First-principles data

GAM run on CoPtNiCuAl₄ (I4mm) (remark: doubtful: it includes the strain energy of another functional's geometry) finished: mixing energy relative to Co₂NiCuAl₄ and Pt₂NiCuAl₄ in the P4mm structure = 2.861 meV atom⁻¹